DFT results

HfSiO<sub>4</sub> (I4<sub>1</sub>/amd), substitutional Gd on the Hf site (GdHf) by HSE06 => d<sub>min</sub>(Gd–O), q = +1 2.16 Å, displacement of Gd from the lattice site in charge state +1 0.21 Å, d<sub>min</sub>(Gd–O), q = -1 2.24 Å, displacement of Gd from the lattice site in charge state -1 0.00 Å
cubic Sc<sub>2</sub>O<sub>3</sub>, substitutional Gd on the Sc site (GdSc), 24d Wyckoff site with 6 oxygen neighbors, average site–O distance 2.12 Å by r2SCAN (remark: this charge state isn't settled) => d<sub>min</sub>(Gd–O), q = +2 2.13 Å, displacement of Gd from the lattice site in charge state +2 0.04 Å, d<sub>min</sub>(Gd–O), q = +1 2.16 Å, displacement of Gd from the lattice site in charge state +1 0.04 Å